First-principles data

Q: What does GAM give for the neutral point defect v_Co (14-fold site) in tetragonal RuCo₂Ni₃Al₆ (I4mm) (24-atom host supercell, chemical potentials taken from the elemental phases) (remark: doubtful: it includes the strain energy of another functional's geometry)?
A: The E_f is 2.07 eV.

Task: estimate the HSE06 result for hexagonal Y₃Rh₂Au₃ (P6̄2m).
Answer: computed E_gap 0.00 eV

Task: estimate the HSE06 result for the neutral point defect v_Ba (13-fold site) in tetragonal Ba₅GaSi₂ (I4/mcm) (calculated in a cell of 32 atoms).
Answer: density of states N(E) averaged over approximately EF ± 0.4 eV 0.762 states/eV per atom

Task: estimate the WC result for the (010) surface of Mg8Au3Bi2 (Cmmm) (7.3 Å film).
Answer: work function φ 4.00 eV

Q: What does HSE06 give for the neutral point defect Oᵢ in orthorhombic UWB₄ (Cmmm) (24-atom host supercell, chemical potentials taken from the elemental phases) (remark: doubtful: it includes the strain energy of another functional's geometry)?
A: The E_f is 0.13 eV.

Task: estimate the PBEsol result for monoclinic Ga₂Al₂AsSb₃ (Cm) (remark: without LO-TO splitting).
Answer: highest optical phonon frequency at Γ 345 cm^-1

Q: What does HSE06 give for the (101̄0) surface plane of trigonal GaAl₂N₃ (P31m) (14.1 Å thick film)?
A: The VBM depth below vacuum is 6.56 eV.

Task: estimate the HSE12s result for tetragonal Mg₃BN₃ (P4/mmm).
Answer: computed largest energy gap near the Fermi level 1.275 eV and computed energy separation between the highest filled and lowest empty states 1.275 eV